Calculated properties

With PET-OMAD-S (machine-learned potential), we obtain for a neutral Nb-site vacancy (site 1 of 2) in ordered Ta$_{0.2}$Nb$_{0.8}$C (R$\bar{3}$m, No. 166) (40-atom host supercell, chemical potentials taken from the elemental phases) a formation enthalpy of 4.74 eV.

With HSE12s, we obtain for the (10$\bar{1}$0) surface plane of PtAg$_{5}$ (P$\bar{6}$2m, No. 189) (17.0 Å thick film) an electronic DOS in a window of about ±0.2 eV centered on the Fermi energy of 0.233 states/eV per atom.

Calculations on a substitutional Mo impurity at the W site in WRuB$_{4}$ (P$\bar{6}$m2, No. 187) (substitution level 1/4) with r2SCAN yield a lattice parameter a of 2.916 Å, a cell length c of 7.494 Å, a mean dopant-site bond length (CN = 8) of 2.287 Å and a relative change in volume per atom of -0.063 %.

With HISS+SOC, we obtain for the (100) surface plane of ordered Rb$_{0.8}$K$_{0.2}$F (I4/mmm, No. 139) (5.9 Å thick film) a calculated VBM–CBM gap of 6.66 eV.